When neutral V_Nb (site 2 of 2) in Nb2WMoSe8 in Pmm2 (calculated in a cell of 24 atoms) is calculated with r2SCAN+rVV10, the DOS near EF (about ±0.4 eV) is 0.261 states/eV per atom.